Computed values

Formula & Space group & System & Method & Remark & Isotropic hyperfine constant a(²⁹Si) [MHz] & b(²⁹Si) (A∥ = a + 2b) [MHz] \\
\hline
diamond cubic Si & Fd-3m & interstitial C next to interstitial O, charge +1, spin 1/2, about Cs symmetry, nucleus: Si with 4 Si at 2.32 to 2.36 Å, 3.38 Å from the atom with the most spin, mean of 2 alike & DFT-HSE06 & sensitive to the k-mesh; rough, as it's sensitive to the k-mesh; the isotropic part lacks core polarization & -42.4 & -5.73 \\
4H-SiC & P63mc & vacancy of Si next to interstitial F, 4H polytype, charge -1, spin 1, on the hexagonal site of Si, about Cs symmetry, nucleus: Si with 4 C at 1.81 to 1.90 Å, 1.81 Å from the atom with the most spin, mean of 2 alike & DD-PBE0 on HSE06 geometries & the isotropic part lacks core polarization & 12.1 & 0.19 \\
low quartz (SiO$_2$) & - & C replacing O neighboring C replacing O, charge -1, spin 1/2, about C1 symmetry, nucleus: Si with 3 O at 1.63 to 1.66 Å and 1 C at 1.81 Å, 1.81 Å from the atom with the most spin & DFT-HSE06 & the isotropic part lacks core polarization & 15.1 & -4.63 \\
zinc-blende Si$_{0.5}$Ge$_{0.5}$ & F$\bar{4}$3m, #216 & P replacing Si neighboring a Si-site vacancy, an ordered alloy, charge 0, spin 1/2, about C1 symmetry, nucleus: Si with 4 Ge at 2.40 to 2.49 Å, 5.81 Å from the atom with the most spin & DFT-HSE06 & the ground state is unsure; the isotropic part lacks core polarization & -31.2 & -4.98 \\
β-Si$_3$N$_4$ & - & Ge replacing Si neighboring a Si-site vacancy, charge -1, spin 1/2, about C1 symmetry, nucleus: Si with 4 N at 1.69 to 1.74 Å, 1.69 Å from the atom with the most spin & DD-PBE0 on HSE06 geometries & the isotropic part lacks core polarization & 24.2 & -2.59 \\
Si2N2O & Cmc21 & Al on Si's site next to a vacancy of O, charge 0, spin 1/2, about C1 symmetry, nucleus: Si with 3 N at 1.71 Å, with the most spin & DFT-HSE06 & this charge is never the stable one; the isotropic part lacks core polarization & -356 & -37.2 \\
alpha-Al$_2$O$_3$ & - & Si replacing Al neighboring an Al-site vacancy, charge 0, spin 1, about C1 symmetry, nucleus: Si with 6 O at 1.75 to 1.88 Å, part of the defect, 3.8 Å from the atom with the most spin & PBEsol on HSE06 geometries & the isotropic part lacks core polarization & 0.99 & -0.14 \\